Simulation summary

1. gaseous PbF4⁺, doublet, cation of: lead tetrafluoride: ωB97X-D3(BJ) zero-point energy 0.179 eV, lowest harmonic wavenumber 84 cm-1, highest harmonic wavenumber 695 cm-1
2. gaseous GaMe2(acac), name: (acetylacetonato)dimethylgallium: ωB97X-D3(BJ) zero-point energy 5.054 eV
3. gaseous InHEt⁺, singlet, cation of: ethylhydridoindium: ωB97X-D3(BJ) zero-point energy 1.956 eV
4. gaseous B(SH), name: (sulfanyl)boron: ωB97X-D3(BJ) zero-point energy 0.253 eV
5. gaseous SiEt(OMe)3, name: ethyltrimethoxysilane: ωB97X-D3(BJ) zero-point energy 5.321 eV
6. gaseous WSCl4, name: tetrachlorosulfidotungsten: ωB97X-D3(BJ) zero-point energy 0.204 eV, lowest harmonic wavenumber 66 cm-1, highest harmonic wavenumber 626 cm-1
7. gaseous NbF3⁺, doublet, cation of: niobium trifluoride: ωB97X-D3(BJ) zero-point energy 0.177 eV
8. gaseous MoCl2(NH2)⁺, triplet, cation of: amidodichloromolybdenum: ωB97X-D3(BJ) zero-point energy 0.765 eV, lowest harmonic wavenumber 40 cm-1, highest harmonic wavenumber 3560 cm-1
9. gaseous TiCl3(NCO), name: trichloro(isocyanato)titanium: ωB97X-D3(BJ) zero-point energy 0.489 eV, lowest harmonic wavenumber 12 cm-1, highest harmonic wavenumber 2338 cm-1
10. gaseous FeBr(CO)2⁺, quintet, cation of: bromodicarbonyliron: ωB97X-D3(BJ) zero-point energy 0.427 eV, lowest harmonic wavenumber 40 cm-1, highest harmonic wavenumber 2350 cm-1
11. gaseous ReO3H, name: hydridotrioxorhenium: ωB97X-D3(BJ) zero-point energy 0.482 eV, lowest harmonic wavenumber 249 cm-1, highest harmonic wavenumber 2186 cm-1
12. gaseous InMe(iPr)⁻, singlet, anion of: isopropyl(methyl)indium: ωB97X-D3(BJ) zero-point energy 3.403 eV
13. gaseous Ag(NH3)⁻, singlet, in loosely held pieces, anion of: amminesilver: ωB97X-D3(BJ) zero-point energy 0.960 eV, lowest harmonic wavenumber 66 cm-1, highest harmonic wavenumber 3586 cm-1
14. gaseous SiCl3⁺, singlet, cation of: silicon trichloride: ωB97X-D3(BJ) zero-point energy 0.164 eV
15. gaseous PMe2(NEt2), name: (diethylamino)dimethylphosphine: ωB97X-D3(BJ) zero-point energy 5.897 eV
16. gaseous Y(SH), name: (sulfanyl)yttrium: ωB97X-D3(BJ) zero-point energy 0.215 eV
17. gaseous MoCl2(OMe)⁺, triplet, cation of: dichloro(methoxo)molybdenum: ωB97X-D3(BJ) zero-point energy 1.212 eV, lowest harmonic wavenumber 38 cm-1, highest harmonic wavenumber 3218 cm-1
18. gaseous MoCl3(OtBu), name: (tert-butoxo)trichloromolybdenum: ωB97X-D3(BJ) zero-point energy 3.550 eV
19. gaseous SbH2⁺, singlet, cation of: antimony dihydride: ωB97X-D3(BJ) zero-point energy 0.311 eV
20. gaseous NiMe, name: methylnickel: ωB97X-D3(BJ) zero-point energy 0.947 eV, lowest harmonic wavenumber 545 cm-1, highest harmonic wavenumber 3138 cm-1
21. gaseous GaHEt2⁺, doublet, cation of: diethylhydridogallium: ωB97X-D3(BJ) zero-point energy 3.674 eV
22. gaseous BH(OiPr)⁺, singlet, cation of: hydrido(isopropoxo)boron: ωB97X-D3(BJ) zero-point energy 3.008 eV
23. gaseous TiMeCl3⁺, doublet, cation of: trichloro(methyl)titanium: ωB97X-D3(BJ) zero-point energy 1.017 eV, lowest harmonic wavenumber 88 cm-1, highest harmonic wavenumber 3230 cm-1
24. gaseous Si(SiH3)3⁻, singlet, anion of: tris(silyl)silicon: ωB97X-D3(BJ) zero-point energy 2.049 eV
25. gaseous InMe2(OCH2CF3), name: dimethyl(2,2,2-trifluoroethoxo)indium: ωB97X-D3(BJ) zero-point energy 3.233 eV
26. gaseous RhCl(CO)2⁺, doublet, cation of: dicarbonylchlororhodium: ωB97X-D3(BJ) zero-point energy 0.475 eV, lowest harmonic wavenumber 25 cm-1, highest harmonic wavenumber 2329 cm-1
27. gaseous SiH2(OSiH3), name: dihydrido(siloxo)silicon: ωB97X-D3(BJ) zero-point energy 1.240 eV, lowest harmonic wavenumber 42 cm-1, highest harmonic wavenumber 2273 cm-1
28. gaseous SiPhF3⁻, doublet, anion of: trifluoro(phenyl)silane: ωB97X-D3(BJ) (remark: the ion is at best metastable) zero-point energy 2.633 eV
29. gaseous Ru(EtCp)Me, name: (ethylcyclopentadienyl)(methyl)ruthenium: ωB97X-D3(BJ) zero-point energy 4.810 eV
30. gaseous InF2I⁺, doublet, cation of: difluoroiodoindium: ωB97X-D3(BJ) zero-point energy 0.112 eV
31. gaseous ScCl2I⁺, doublet, cation of: dichloroiodoscandium: ωB97X-D3(BJ) zero-point energy 0.087 eV
32. gaseous Ta(CF3)Cl4, name: tetrachloro(trifluoromethyl)tantalum: ωB97X-D3(BJ) zero-point energy 0.519 eV